| Compound | Symmetry | System | Theory | Result | experiment |
|---|---|---|---|---|---|
| Na6TiSi2O9 | Cmc21 | - | DFT (r2SCAN) | average volume per atom 13.2 Å3/atom | - |
| B2 YRh | Pm-3m | - | DFT (PBEsol) | electron-phonon-coupling-weighted log-average phonon energy 11.2 meV; λ × mean-squared phonon energy 26 meV² | - |
| Cs2BiBr5 | Pnma | - | r2SCAN, of the electrons alone | birefringence Δn 0.159; optical index n 1.949 | - |
| KBe2(BO3)F2 (potassium beryllium fluoroborate) | R-3c | - | r2SCAN+rVV10 | frequency of the lowest Γ-point optical mode 61 cm^-1; highest Γ-point phonon frequency including LO–TO splitting 1414 cm^-1 | - |
| CaYAlO4 (calcium yttrium aluminate) | I4mm | - | DFT (r2SCAN) | enthalpy of formation -3.50 eV per atom | - |
| ZnAl2SiP4 | Pmc21 | start: r²SCAN | GW (G0W0 from r2SCAN) | theoretical VBM–CBM gap 2.59 eV | - |
| Pb2Ta2O7 (lead pyrotantalate) | Cmc21 | - | hybrid DFT (HSE06) | static εr 66.8 | - |
| stannite Cu2ZnSiTe4 | I-42m | - | r2SCAN+rVV10 | density 5.80 g/cm³; signed distance to the hull of all other phases (positive above) 9 meV/atom; atomisation energy per atom 3.30 eV per atom | density = 5.77 g/cm³ (stannite, 300 K, X-ray) |